Calculated properties

Compound & Space group & System & Theory & Remark & Result & experiment \\
\hline
PtPdGeSi & Pmn2$_1$ & (100) surface plane, 5.4 Å film & PBE+SOC & - & density of states within about 0.2 eV of the Fermi energy 0.491 states/eV per atom & - \\
YSc$_3$InN$_5$ & I4mm & - & DFT (PBEsol) & - & cell length a 3.255 angstrom; lattice parameter c 22.90 angstrom & - \\
MoSTe & - & neutral tellurium antisite on the sulfur site (TeS) in a sheet, 36-atom cell & DFT (PBE) & - & distance between the outermost atomic planes 3.831 angstrom; avg. 1NN radial relaxation around the defect (+ outward, − inward) 0.036 angstrom; maximum host-atom displacement 0.141 angstrom & - \\
HfZrN2 & P-6m2 & (11-20) surface, 6.3 Å film & DFT (PBEsol) & - & density of states within about 0.2 eV of the Fermi energy 0.586 states/eV per atom & - \\
MoSeTe & R3m & - & PBE+D3(BJ) & - & hole eff. mass (directional harmonic avg.) 1.051 m_e; shear modulus (VRH average) 37.35 GPa; Young's modulus E in the Hill approximation 90.94 GPa; elastic modulus C$_{11}$ 158.7 GPa; elastic modulus C$_{12}$ 37.02 GPa & - \\
ordered Hf$_{0.25}$Ti$_{0.75}$N & Cmmm & lead-for-titanium substitution (PbTi) (site 2 of 2), 8.33% Pb & DFT (PBEsol) & - & density of states within about 0.4 eV of the Fermi energy 0.415 states/eV per atom & - \\
TaNb$_2$N$_3$ & P$\bar{6}$m2 & neutral vacancy on the nitrogen sublattice (VN) (next to 3 Nb and 3 Ta), 24-atom cell & DFT (PBE) & - & density of states within about 0.4 eV of the Fermi energy 0.276 states/eV per atom & - \\
ordered Mg$_{0.5}$Zn$_{0.5}$O & P3m1 & lithium-for-zinc substitution (LiZn) (site 2 of 2), 1 in 8 & DFT (PBEsol) & - & calculated largest energy gap near the Fermi level 1.944 eV; calculated E$_{gap}$ (HOMO-LUMO) 0.000 eV & Mg0.5Zn0.5O (alloy): band gap = 4.5 eV (film) \\
Cu2Sb-type manganese aluminum germanide & P4/nmm & (100) surface plane, 3.8 Å film & DFT (PBEsol) & - & γ$_{surf}$ 1.62 J/m2 & - \\
SnGe$_2$Te$_3$ & Cm & (010) surface plane, 4.2 Å film & DFT (PBE) & - & calculated smallest valence-to-conduction band gap at the same k-point 0.684 eV & - \\
Ag2ClBr & R-3m & (11-20) surface, 7.9 Å film & DFT (PBE) & doubtful: it includes the strain energy of another functional's geometry & γ$_{surf}$ 0.20 J/m2 & - \\
Ti$_2$TaAl$_3$ & Pmmm & (110) surface plane, 4.6 Å film & DFT (PBEsol) & - & density of states within about 0.2 eV of the Fermi energy 1.397 states/eV per atom & - \\
Pt4S3Se5 & P3m1 & Fe substituting for Pt (site 4 of 4), 1 in 12 & r²SCAN+rVV10 & - & density of states within about 0.4 eV of the Fermi energy 0.186 states/eV per atom; spin polarisation of the electronic states near the Fermi level -16.60 %; net spin magnetic moment per cell 1.093 μ_B; maximum atom-resolved spin moment 1.222 μ_B & - \\
MgRh$_6$P$_4$ & P$\bar{6}$m2 & oxygen-for-phosphorus substitution (OP) (9-fold site), 1 in 12 & DFT (PBE) & doubtful: it includes the strain energy of another functional's geometry & substitution energy 2.72 eV & - \\
ordered Sn$_{0.5}$Ge$_{0.5}$ & P6$_3$mc & (10$\bar{1}$0) surface plane, 3.7 Å film, hydrogen-capped & PBE+D3 & - & electron affinity 3.27 eV & - \\
NaYAsBr & R3m & (11$\bar{2}$0) surface plane, 16.5 Å film & DFT-LDA & - & E$_{vac}$ − E$_{VBM}$ 4.42 eV & - \\